Calculated properties

At the DFT (r2SCAN) level, Ru diffusion along the Rh(111)/β-Si₃N₄(0001) coincidence interface (matched at 25:3 surface cells, rotated by 30°, Si3N4 strained by 2% and 2%) (remark: this method missed its lab check; an idealized interface; not relaxed in its magnetic state) shows a minimum activation energy over directions, referenced to bulk diffusion of -0.77 eV and an activation energy in the easiest direction minus the bulk value, plus the segregation energy of -0.84 eV.
According to DFT (r2SCAN), W diffusion along the Σ7 (21-30)[0001] symmetric tilt grain boundary in hcp Ru (remark: this method missed its lab check; may depend on the cell's width) has a minimum activation energy over directions, referenced to bulk diffusion of -2.58 eV and an activation energy in the easiest direction minus the bulk value, plus the segregation energy of -2.92 eV.